Simulation summary

DFT (PBEsol) run on α-cristobalite SiO2(101) with 4.9 single silanols per nm², band of the Si-O stretch of O bonded to Hf and Si (one mode per cell) at the reacting site after the step O-H* + Hf(MeCp)2Me(OMe) → O-Hf(MeCp)2(OMe)* + CH4, 1.6 nm² cell (remark: another conformer than in r2SCAN+rVV10; the product may have lower forms) finished: mean length of the bonds involved in the stretch = 1.609 Å